DFT (LDA) gives Au$_{Pd}$ (8-fold site) in BaPd$_3$Ga$_4$ (P4/mmm, tetragonal) (16.7% Au doping) a near-Fermi-level density of states (DOS, window half-width ≈ 0.4 eV) of 0.427 states/eV per atom.
optB88-vdW gives Zr$_{V}$ in L12 VCo$_3$ (substitution level 1/8) a near-Fermi-level density of states (DOS, window half-width ≈ 0.4 eV) of 1.075 states/eV per atom.
DFT-r2SCAN gives Hf$_3$NbPt$_4$Ge$_4$ (Pm, monoclinic) a near-Fermi-level density of states (DOS, window half-width ≈ 0.4 eV) of 0.369 states/eV per atom and an alloy formation enthalpy from the Pnma parent compounds HfPtGe and NbPtGe of 3.191 meV per atom.
DFT-HSE06 gives V$_{La}^{0}$ in Ca$_4$La (R$\bar{3}$m, rhombohedral) (35-atom simulation cell) a near-Fermi-level density of states (DOS, window half-width ≈ 0.4 eV) of 0.995 states/eV per atom.
DFT-HSE06 gives Ti substituting for W in WGe2 (I4/mmm) (1 in 9) a near-Fermi-level density of states (DOS, window half-width ≈ 0.4 eV) of 0.217 states/eV per atom.
DFT-HSE06 gives Au$_{Sb}$ in rhombohedral Sb (R$\bar{3}$m, rhombohedral) (3.12% Au doping) a near-Fermi-level density of states (DOS, window half-width ≈ 0.4 eV) of 0.233 states/eV per atom.
DFT-PBEsol predicts that LaScAl$_4$ (C2/m, monoclinic) has a near-Fermi-level density of states (DOS, window half-width ≈ 0.4 eV) of 0.599 states/eV per atom.
HSEsol gives Cr$_{Al}^{0}$ in ZrCr$_2$Al$_4$ (I4/mmm, tetragonal) (28-atom simulation cell) a near-Fermi-level density of states (DOS, window half-width ≈ 0.4 eV) of 0.437 states/eV per atom.
r2SCAN-L predicts that W substituting for Zr (14-fold site) in Zr6IrTe2 (P31m) (1 in 18) has a near-Fermi-level density of states (DOS, window half-width ≈ 0.4 eV) of 0.677 states/eV per atom.
DFT-r2SCAN gives Ru$_2$CoCu$_4$Al (R3m, rhombohedral) a near-Fermi-level density of states (DOS, window half-width ≈ 0.4 eV) of 0.544 states/eV per atom, a spin polarisation in the vicinity of the Fermi level of -7.18 % and a maximum local spin moment of 2.108 μB.
mTASK predicts that Zn$_{Pt}$ in Hf$_4$PtPd (P4/mmm, tetragonal) (substitution level 1/4) has a near-Fermi-level density of states (DOS, window half-width ≈ 0.4 eV) of 0.535 states/eV per atom.
DFT (LDA) gives Zn$_{C}^{0}$ in V$_4$ZnC$_2$S (P$\bar{6}$m2, hexagonal) (32-atom simulation cell) a near-Fermi-level density of states (DOS, window half-width ≈ 0.4 eV) of 0.644 states/eV per atom.